Simulation summary

hybrid DFT (HSE06) predicts that rubidium manganese bromide (Rb2MnBr5) [I4mm] has a computed least direct gap of 1.38 eV.
DFT (r2SCAN) gives Tl2PbNp3O12 [R-3m] a formation energy of -2.3 eV/atom.
r2SCAN+rVV10 predicts that La2In3NpTe6 [C2/m] has a sizes of spin moments (with spin-orbit coupling, Np) of 3.71 μB.
DFT (r2SCAN) predicts that CrNi6Rh2 intermetallic [C2/m] has a states at the Fermi level per eV per atom of its element (Cr 3d) of 0.97, a states at the Fermi level per eV per atom of its element (Ni 3d) of 1.01 and a states at the Fermi level per eV per atom of its element (Rh 4d) of 0.75.
DFT (r2SCAN) predicts that Zr4CoCu3 intermetallic [Pmm2] has a plasma frequency of 2.19 eV, a rms Fermi velocity of 2.29 ×10⁵ m/s, a resistivity times mean free path of 26.2 ×10⁻¹⁶ Ω m², a lowest plasma frequency of 1.43 eV, a highest plasma frequency of 2.93 eV and a resistivity times mean free path along best axis of 16.0 ×10⁻¹⁶ Ω m².
r2SCAN+rVV10 gives sodium actinium bismuth sulfide (Na3Ac2BiS6) [C2/m] an electron mass (at 5° from [101]) of 0.70 m_e and an electron mass (across that direction) of 0.90 m_e.
DFT (r2SCAN) gives scrutinyite-type tin(IV) oxide an elastic constant (C44) of 87.0 GPa, an elastic constant (C55) of 108 GPa and an elastic constant (C66) of 127 GPa.
DFT (r2SCAN) predicts that tungsten ruthenium phosphide (WRu2P) [P4/mmm] has a states at the Fermi level per eV per atom of its element (W 5d) of 0.58, a states at the Fermi level per eV per atom of its element (Ru 4d) of 0.34 and a states at the Fermi level per eV per atom of its element (P 3p) of 0.11.
r2SCAN+rVV10 gives Hg2B2F7 [P-1] a nearest neighbours (B–F) of 1.35 Å and a nearest neighbours (Hg–Hg) of 2.66 Å.
DFT (r2SCAN) gives Rb2MgH2F2 [I4/mmm] an energy above hull of 21 meV/atom, a cohesive energy of 3.20 eV/atom and a density of 3.42 g/cm³.
r2SCAN+U+rVV10 predicts that cesium lithium iron chloride (CsLiFe2Cl6) [P1] has a mean Bader charge (Cs) of 0.88 e, a mean Bader charge (Li) of 0.90 e, a mean Bader charge (Fe) of 1.31 e and a mean Bader charge (Cl) of -0.73 e.
r2SCAN+rVV10 gives K2US3 [C2/m] a net magnetic moment of 0.3 μB/atom.